{"formula": "tetragonal SiTaV(100) surface", "sg": "P4/nmm", "case": "15.8 Å film", "xc": "hybrid DFT (HSE06)", "remark": "doubtful: it includes the strain energy of another functional's geometry", "surface formation energy [J/m^2]": 3.1}
{"formula": "scheelite SrWO4", "sg": "I41/a", "case": "(101) surface, 14.8 Å film", "xc": "WC", "remark": "doubtful: it includes the strain energy of another functional's geometry", "surface formation energy [J/m^2]": 0.5}
{"formula": "monoclinic Cu2MgSe3SiTe(010) surface", "sg": "Cm", "case": "8.2 Å film", "xc": "DFT (r2SCAN)", "surface formation energy [J/m^2]": 0.5}
{"formula": "orthorhombic Au5Pt(010) surface", "sg": "Cmmm", "case": "17.9 Å film", "xc": "PET-OMat-S (machine-learned potential)", "surface formation energy [J/m^2]": 0.9}
{"formula": "Co3Zn", "sg": "R-3m", "case": "(10-10) surface, 5.1 Å film", "xc": "DFT (r2SCAN)", "surface formation energy [J/m^2]": 2.1}
{"formula": "Sr2AgZn", "sg": "Amm2", "case": "(010) surface, 4.5 Å film", "xc": "DFT (PBEsol)", "surface formation energy [J/m^2]": 0.6}
{"formula": "AuCrTe2", "sg": "R-3m", "case": "(10-10) surface, 10.3 Å film", "xc": "PET-OMat-S (machine-learned potential)", "surface formation energy [J/m^2]": 0.5}
{"formula": "rhombohedral Hf2NZn(11-20) surface", "sg": "R-3m", "case": "4.8 Å film", "xc": "MACE-MPA-0 (machine-learned potential)", "surface formation energy [J/m^2]": 1.8}
{"formula": "YNi4GaAl2", "sg": "R-3m", "case": "(10-10) surface, 5.8 Å film", "xc": "hybrid DFT (HSE06)", "remark": "doubtful: it includes the strain energy of another functional's geometry", "surface formation energy [J/m^2]": 1.8}
{"formula": "orthorhombic Ag4Cu(110) surface", "sg": "Pmmm", "case": "9.1 Å film", "xc": "DFT (PBEsol)", "surface formation energy [J/m^2]": 1.1}
{"formula": "cubic CaInPdPt(110) surface", "sg": "F-43m", "case": "9.4 Å film", "xc": "r²SCAN+SOC", "surface formation energy [J/m^2]": 0.6}
{"formula": "tetragonal Fe5Pd4Pt(110) surface", "sg": "P4/mmm", "case": "7.6 Å film", "xc": "EAM (force field)", "surface formation energy [J/m^2]": 1.9}
{"formula": "rhombohedral Co4Ir3(11-20) surface", "sg": "R-3m", "case": "3.9 Å film", "xc": "SevenNet-l3i5 (machine-learned potential)", "surface formation energy [J/m^2]": 2.8}
{"formula": "orthorhombic CaGa2Ge2Sr2(010) surface", "sg": "Immm", "case": "11.6 Å film", "xc": "hybrid DFT (HSE06)", "remark": "doubtful: it includes the strain energy of another functional's geometry", "surface formation energy [J/m^2]": 0.9}
{"formula": "monoclinic FO3SeY(001) surface", "sg": "P2_1/c", "case": "10.6 Å film", "xc": "vdW-DF3-opt2", "remark": "doubtful: it includes the strain energy of another functional's geometry", "surface formation energy [J/m^2]": 0.7}
{"formula": "TaPd5Al4", "sg": "P4/mmm", "case": "(110) surface, 6.3 Å film", "xc": "DFT (r2SCAN)", "surface formation energy [J/m^2]": 1.5}